| Formula | Space group | System | Theory | Result | expt. |
|---|---|---|---|---|---|
| MnFeNi6 | P4/mmm, No. 123 | - | MACE-MPA-0 (machine-learned potential) | lowest optical-branch frequency at the BZ center (negative for an imaginary mode) 149.0 cm-1 | - |
| cubic K2SiF6 | Fm-3m, No. 225 | +2% biaxial strain in the (001) plane | r²SCAN | lowest optical-branch frequency at the BZ center (negative for an imaginary mode) 53.06 cm-1; mean high-frequency relative permittivity 1.846; isotropically averaged refractive index n(λ → ∞) 1.359; linear birefringence (e-ray index minus o-ray index) -0.002 | unstrained K2SiF6 (Fm-3m): refractive index 1.339 (single crystal, at 589 nm, 298 K) |